First-principles data

When a neutral Sn interstitial in Sn3Ge3Si10 (Cm) (32-atom cell) is calculated with GGA-PBEsol, the density of electronic states g(E) within roughly 0.4 eV on either side of the Fermi level is 0.145 states/eV per atom.

When Cd4LaZn (Pmma) is calculated with GGA-PBEsol, the density of electronic states g(E) within roughly 0.4 eV on either side of the Fermi level is 0.395 states/eV per atom.

We ran BEEF-vdW on a neutral Pd vacancy (site 1 of 5) in Mn3Pd12Sb (P4/mmm) (32-atom cell) and found that its density of electronic states g(E) within roughly 0.4 eV on either side of the Fermi level is 0.740 states/eV per atom, its spin polarisation near the Fermi level is 2.63 %, its total spin moment m<sub>s</sub> of the cell is 27.53 Bohr magnetons and its highest spin magnetic moment among all atomic sites is 3.981 Bohr magnetons.

When Ni substituting for Rh in Ca2Rh3P (R-3m) (1 in 12) is calculated with LDA, the density of electronic states g(E) within roughly 0.4 eV on either side of the Fermi level is 0.512 states/eV per atom.

We ran LDA on triclinic MoV<sub>12</sub>W (P-1) and found that its density of electronic states g(E) within roughly 0.4 eV on either side of the Fermi level is 1.439 states/eV per atom.

When Mn<sub>Zn</sub> (12-fold site) in cubic NTi<sub>3</sub>Zn<sub>3</sub> (Fd-3m) (substitution level 1/12) is calculated with TM, the density of electronic states g(E) within roughly 0.4 eV on either side of the Fermi level is 0.665 states/eV per atom, the spin polarisation near the Fermi level is -0.30 %, the total spin moment m<sub>s</sub> of the cell is 2.216 Bohr magnetons and the highest spin magnetic moment among all atomic sites is 2.225 Bohr magnetons.

We ran optB86b-vdW on Pd<sub>Ni</sub><sup>×</sup> (6-fold site) in tetragonal Ni<sub>5</sub>PdSe<sub>8</sub> (I-4m2) (28-atom simulation cell) and found that its density of electronic states g(E) within roughly 0.4 eV on either side of the Fermi level is 0.604 states/eV per atom.

We ran r²SCAN+SOC on orthorhombic AlB<sub>4</sub>Cr<sub>2</sub>V (Pmmm) and found that its density of electronic states g(E) within roughly 0.4 eV on either side of the Fermi level is 0.362 states/eV per atom.

When Ni substituting for Co (site 1 of 7) in Co7Ag5Cu2 (P3m1) (14.3% Ni) is calculated with GGA-PBEsol, the density of electronic states g(E) within roughly 0.4 eV on either side of the Fermi level is 0.782 states/eV per atom, the spin polarisation near the Fermi level is -57.21 %, the total spin moment m<sub>s</sub> of the cell is 10.87 Bohr magnetons and the highest spin magnetic moment among all atomic sites is 1.773 Bohr magnetons.

We ran HSE on Cu<sub>Ni</sub> in rhombohedral Ir<sub>4</sub>Ni (R-3m) (substitution level 1/7) and found that its density of electronic states g(E) within roughly 0.4 eV on either side of the Fermi level is 0.697 states/eV per atom.

We ran GGA-PBEsol on Si<sub>Al</sub> in tetragonal AlPd<sub>3</sub> (P4/mbm) (substitution level 1/8) and found that its density of electronic states g(E) within roughly 0.4 eV on either side of the Fermi level is 0.583 states/eV per atom.

We ran HSE12s on Na substituting for Zr (12-fold site) in Zr3TiRh4 (P4/mmm) (1 in 12) and found that its density of electronic states g(E) within roughly 0.4 eV on either side of the Fermi level is 0.660 states/eV per atom.

We ran HSE on Ni<sub>Ir</sub> in monoclinic BBa<sub>2</sub>Ir<sub>2</sub>Sn<sub>2</sub> (C2/m) (substitution level 1/8) and found that its density of electronic states g(E) within roughly 0.4 eV on either side of the Fermi level is 0.337 states/eV per atom.

We ran r²SCAN on a neutral Rh vacancy (site 1 of 3) in Sr2Rh4Sn3Sb (P-4m2) (30-atom cell) and found that its density of electronic states g(E) within roughly 0.4 eV on either side of the Fermi level is 0.510 states/eV per atom.

We ran MVS on O<sub>i</sub><sup>×</sup> in trigonal CuO<sub>6</sub>SrTe (P312) (27-atom simulation cell) and found that its density of electronic states g(E) within roughly 0.4 eV on either side of the Fermi level is 0.303 states/eV per atom, its spin polarisation near the Fermi level is 28.82 %, its total spin moment m<sub>s</sub> of the cell is 2.939 Bohr magnetons and its highest spin magnetic moment among all atomic sites is 0.914 Bohr magnetons.

We ran HISS on Cu<sub>Co</sub> (14-fold site) in orthorhombic Al<sub>5</sub>Co<sub>6</sub>Ge (Cmmm) (16.7% Cu substitution) and found that its density of electronic states g(E) within roughly 0.4 eV on either side of the Fermi level is 0.198 states/eV per atom, its spin polarisation near the Fermi level is -9.93 %, its total spin moment m<sub>s</sub> of the cell is 4.879 Bohr magnetons and its highest spin magnetic moment among all atomic sites is 1.326 Bohr magnetons.

We ran r²SCAN+rVV10 on triclinic S<sub>5</sub>Sn<sub>2</sub>Te<sub>3</sub>W<sub>2</sub> (P1) (remark: doubtful: the cells may differ in a second way, such as a distortion that only some of them made, so their differences needn't come from the stated change) and found that its density of electronic states g(E) within roughly 0.4 eV on either side of the Fermi level is 0.402 states/eV per atom, its G<sub>VRH</sub> is 11.13 GPa and its polycrystalline Young's modulus (Hill) is 29.76 GPa.

When W<sub>Sc</sub> in trigonal Ga<sub>3</sub>Ge<sub>2</sub>RuSc<sub>3</sub> (P31m) (substitution level 1/9) is calculated with GGA-PBEsol, the density of electronic states g(E) within roughly 0.4 eV on either side of the Fermi level is 0.364 states/eV per atom.

When Te<sub>i</sub><sup>×</sup> in trigonal Hf<sub>6</sub>NiTe<sub>2</sub> (P31m) (27-atom simulation cell) is calculated with r²SCAN+rVV10, the density of electronic states g(E) within roughly 0.4 eV on either side of the Fermi level is 0.671 states/eV per atom.

When Nb substituting for Ti in TiW7 (P-4m2) (1 in 4) is calculated with HSE12s, the density of electronic states g(E) within roughly 0.4 eV on either side of the Fermi level is 0.515 states/eV per atom.

We ran AM05 on Mg5AgZn2 (Fmmm) and found that its density of electronic states g(E) within roughly 0.4 eV on either side of the Fermi level is 0.315 states/eV per atom.

When Au<sub>Bi</sub> in rhombohedral BiMg<sub>3</sub>Rh<sub>3</sub> (R-3m) (substitution level 1/4) is calculated with r²SCAN+rVV10, the density of electronic states g(E) within roughly 0.4 eV on either side of the Fermi level is 0.251 states/eV per atom.

We ran GGA-PBEsol on cubic Al<sub>2</sub>FeMn (Fm-3m) and found that its density of electronic states g(E) within roughly 0.4 eV on either side of the Fermi level is 0.991 states/eV per atom, its spin polarisation near the Fermi level is -73.54 % and its highest spin magnetic moment among all atomic sites is 2.154 Bohr magnetons.

When monoclinic Ag<sub>2</sub>Au<sub>7</sub>Cd (C2/m) is calculated with N12, the density of electronic states g(E) within roughly 0.4 eV on either side of the Fermi level is 0.262 states/eV per atom and the ΔE<sub>mix</sub> vs. C2/m Au<sub>7</sub>Ag<sub>3</sub> and C2/m Au<sub>7</sub>Cd<sub>3</sub> is -7.387 meV per atom.